Calculated properties

Q: What does r2SCAN give for the (2 0 3) surface plane of orthorhombic CTiV3 (Pnma)?
A: The γ_surf is 2.56 J/m2.

Q: What does r2SCAN+rVV10 give for the (1 0 0) surface plane of monoclinic In7La3Pt4 (C2/m)?
A: The γ_surf is 1.22 J/m2.

Task: estimate the r2SCAN result for the (1 0 0) surface plane of orthorhombic CaGd2O4 (Pnma).
Answer: γ_surf 1.04 J/m2

Q: What does r2SCAN give for the (010) surface of Ba7Ca(O2)8 (Cm)?
A: The γ_surf is 1.00 J/m2.

Task: estimate the r2SCAN result for the (1 0 1) surface plane of monoclinic magnesium metaniobate (P21/c).
Answer: γ_surf 0.91 J/m2

Task: estimate the r2SCAN result for the (1 1 0) surface plane of cubic Au7Cu (Fm-3m).
Answer: γ_surf 1.04 J/m2

Q: What does r2SCAN give for the (201) surface of Zr3Ga2 (P4/mbm)?
A: The γ_surf is 1.77 J/m2.

Q: What does r2SCAN give for the (01-15) surface of Ba3La4O9 (R3)?
A: The γ_surf is 0.76 J/m2.